Simulation summary

At the rev-vdW-DF2 level, the bond-breaking step CH₂NCCH* → CHCN* + CH₂* on η2-CuAl(001) (b < c < a) terminated in Al/Cu shows a length of the breaking N-C bond in the transition state of 2.71 Å, a transition-state imaginary-mode wavenumber with immobile slab atoms, sign dropped of 160 1/cm, a total net Bader charge of the adsorbed species in the TS geometry of -2.11 e and a ZPE correction to E_a,fwd of -0.15 eV.